[optB88-vdW//rev-vdW-DF2] Ni(CH3N(CH3)CH2CHN(CH3)CH3) adsorbed on Ni/Si-terminated NiSi(010) (axes b < a < c) (remark: the same calculation in rev-vdW-DF2 missed its lab check): formation energy (against Ni(s), CH4(g), NH3(g) and H2(g)) = 3.82 eV